Computed values

According to PBEsol, the (11-20) facet of ordered Cd<sub>0.8</sub>Hg<sub>0.2</sub>Se (space group #160) (6.5 Å film) has an E<sub>surf</sub> of 0.3 J/m2.
At the HISS level, the (100) facet of ordered Cd<sub>0.4</sub>Zn<sub>0.6</sub>S<sub>0.8</sub>Se<sub>0.2</sub> (space group #44) (5.9 Å film) (remark: doubtful: it includes the strain energy of another functional's geometry) shows an E<sub>surf</sub> of 0.5 J/m2.